Simulation summary

formula	space group	system	method	Bader charge on Fe [e]	local magnetic moment on Fe [Bohr magnetons]	defect relaxation volume [Å^3]	shortest Fe-N interatomic distance [Å]	shortest Fe-Zr interatomic distance [Å]
ZrN (zirconium nitride)	Fm3̄m	interstitial Fe atom (Feᵢ)	DFT (r2SCAN)	0.17	0	15.4	1.93	2.03